Q: What does r2SCAN+rVV10 give for chalcopyrite lithium gallium ditelluride (space group I-42d, tetragonal)?
A: The electron effective mass in the ab plane is 0.64 m0 and the me*[001] is 0.55 m0.